Calculated properties

According to rev-vdW-DF2, the reaction CH3CH* → CH2CH* + H* on Si-terminated PtSi(011) (axes b < a < c) (remark: not checked against measurements) has a ΔE_rxn (species adsorbed separately) of -0.51 eV.

According to r²SCAN+rVV10, Al adatom (single) on Al(111), top layer Al_3Zn in composition (remark: not checked against measurements; the added element's arrangement is assumed) has a hopping diffusion barrier E_hop along the lowest-barrier direction of 0.131 eV.

At the RPA@PBEsol//r²SCAN+rVV10 level, acetylacetone (enol) adsorbed on aminated monoclinic HfO2(001), with 3.8 bridging NH2 and 3.8 bridging OH per nm² (coverage 0.95 per nm², intact) (remark: not checked against measurements; the surface is metastable, as it has a lower form; at best metastable, as a reacted form is lower in r2SCAN+rVV10) shows an adsorption energy (negative if bound) of -0.61 eV.

At the rev-vdW-DF2 level, layer of P adatoms on the (111) surface of NiSi with mixed Ni-Si termination (1.16 nm² cell) shows a Φ at 0.9 adsorbates per nm² of 4.96 eV, a mean atoms-in-molecules (Bader) net charge per adsorbate at 0.9 per square nanometre of -0.80 e, a Φ at 2.6 adsorbates per nm² of 4.95 eV, a mean atoms-in-molecules (Bader) net charge per adsorbate at 2.6 per square nanometre of -0.78 e, a Φ at 5.2 adsorbates per nm² of 5.11 eV and a mean atoms-in-molecules (Bader) net charge per adsorbate at 5.2 per square nanometre of -0.79 e.

At the r²SCAN+rVV10 on rescaled rev-vdW-DF2 geometries level, Ag in place of one Rh atom 5.2 Å below the Rh(110) surface (remark: the same calculation in rev-vdW-DF2 missed its lab check on pure metals) shows a substitution energy E_sub (Ag on the Rh site, elemental solid reference states) of 1.10 eV.

At the HSE06 (partly with r²SCAN force constants) + T-matrix and Boltzmann transport level, Sc_C in 3C-SiC [F4̄3m] (charge +1, Sc relaxed off the site, like an interstitial beside a vacancy, no free-carrier scattering, 1e20 defects/cm³) (remark: the same calculation in r2SCAN missed its lab check on dopants that give free carriers; the defect's scattering is probably a little low; may not be converged in the phonon mesh; from a small supercell, whose images affect the defect strongly) shows a phonon thermal conductivity at room temperature with defect-induced force-constant changes but no mass difference of 215 W m-1 K-1.

At the rev-vdW-DF2 level, F–H bond scission of HF* to F* + H* over the Si termination of tetragonal MoSi₂(112) (remark: not checked against measurements) shows a ΔE_rxn (species adsorbed separately) of -1.98 eV.

At the r²SCAN+rVV10 level, a surface Mo atom (bonded to 2 O and 10 Mo, and to S of the adsorbate; 1.1 Å below the adsorbate-free surface's top heavy atom) beside reacted H2S (split into SH (on Mo) and H (on Mo)) on Mo(110)-(2×1)-O (θ = 1/2, 3-fold hollow sites) (coverage 0.89 per nm²) (remark: other products may be lower) shows a shortest Mo–O bond length of 2.05 Å, a maximum Mo–O bond length of 2.06 Å, a smallest bond length d(Mo–Mo) of 2.67 Å, a length of the longest molybdenum–molybdenum bond of 3.17 Å and a surface–adsorbate Mo–S bond length of 2.73 Å.

According to transition-state theory on optB88-vdW//r²SCAN+rVV10 (no better than guessing on published processes), the initial uptake of (cyclopentadienyl)tris(dimethylamido)hafnium after the inhibitor 2,2,6,6-tetramethyl-3,5-heptanedione (enol) (100 Pa; a full layer wherever it stays) on bare W(110) versus amorphous SiO2 with 4.1 OH per nm² (precursor at 10 Pa) (remark: r2SCAN+rVV10 missed its lab check on sticking probabilities; first steps on ideal surfaces, not a film's selectivity; one patch of a glass that a learned potential made; the slab has a lower form; this approach missed its lab check on selectivity; uptake on SiO2 may be too low; uptake on W(110) is rough) has a log10(R_W(110)/R_SiO₂) for uptake at 150 °C of -12.0, a log10(R_W(110)/R_SiO₂) for uptake at 250 °C of 0.5 and a log10(R_W(110)/R_SiO₂) for uptake at 350 °C of 0.2.

At the r²SCAN+rVV10 level, Nb-for-W substitution in a freestanding 2H-phase WSe₂ monolayer shows a favoured charge state q for E_F in the middle of the gap of -1 e.

At the DFT-r2SCAN level, an O atom (bonded to 1 In, 1 Ga and 1 Zn; 3.79 Å from the defect) at an O vacancy (charge 0; the missing O was bonded to 2 In, 1 Ga and 1 Zn; nearest metals Zn at 1.8 Å, In at 1.9 Å, In at 2.7 Å, Ga at 3.3 Å and Ga at 3.5 Å) in non-crystalline InGaZnO₄ formed by cooling at 270 kelvin per picosecond (remark: such values missed their lab check; a learned potential made the glass; includes a lasting rearrangement of the glass) shows a nuclear quadrupole coupling constant C_Q of ¹⁷O of 3.50 MHz and an EFG asymmetry parameter η of 0.38.

At the DFT-r2SCAN level, an O atom (bonded to 1 In and 2 Ga; 3.87 Å from the defect) at interstitial H (charge -1; as a hydroxyl; nearest metals Zn at 2.4 Å, In at 2.5 Å, In at 2.5 Å, In at 2.6 Å and In at 2.9 Å) in amorphous mixed oxide of indium, gallium and zinc in the atomic proportions 2:3:1 (remark: not checked against measurements; a learned potential made the glass; metals trap two of the electrons, and in HSE06 such forms are almost never as stable as charge +1; includes a lasting rearrangement of the glass; without the cell's charged background, about 0.2 eV higher per unit of positive charge; with the core hole its sign may differ) shows an initial-state O 1s core-level shift (CLS) from the mean O binding energy in the defect-free film of 0.52 eV and an initial-state O 1s core-level binding energy shift relative to the same atom in the defect-free structure of -0.18 eV.

According to LAK on r²SCAN geometries, a Zn atom (neighbours O at 1.90, 1.92 and 2.00 Å; nearest metal Ga at 2.63 Å; 4.88 Å from the defect) at an O vacancy holding one H (charge 0; as H on metal; the missing O was bonded to 1 Ga and 2 Zn; nearest metals Zn at 1.5 Å, Zn at 2.1 Å, Ga at 2.7 Å, Ga at 3.0 Å and Ga at 3.4 Å) in a-GaZnO (Ga:Zn = 1:1) (remark: a learned potential made the glass; this form is never the stable one in HSE06) has a s-orbital spin population in the atom's PAW sphere of 0.038 electrons, a n_p↑ − n_p↓ within the atomic PAW sphere of 0.054 electrons and a l = 2 spin population in the atom's PAW augmentation sphere of 0.021 electrons.

At the r²SCAN-D4//ωB97X-D3(BJ) level, the gas-phase dissociative ionization e⁻ + ZnEt(iPr) → ZnEt⁺ + iPr + 2 e⁻ (remark: not checked against measurements) shows a thermochemical threshold E_th(0 K) of 9.42 eV.

At the DFT (LDA) level, Ga-doped anatase TiO₂ with 2 Ga substituting for Ti and 1 oxygen vacancy per 12 formula units (lowest arrangement found, stress-free, space group C2/m, the ideal anatase cell's axes a ≤ b) (remark: the same calculation in PBEsol on the r2SCAN+rVV10 structure missed its lab check) shows an ε_∞ along a of 6.10, an electronic dielectric constant ε_∞ along b of 5.68 and an ε_∞ along c of 5.73.

At the DFT-PBEsol level, Sb substituting for Si at the Σ5 (210)[001] symmetric tilt grain boundary in fluorite NiSi₂ (one solute atom per 1.30 nm²) (remark: not checked against measurements) shows an energy change on moving the solute from a substitutional site in bulk NiSi₂ to the most stable segregation site of -1.40 eV.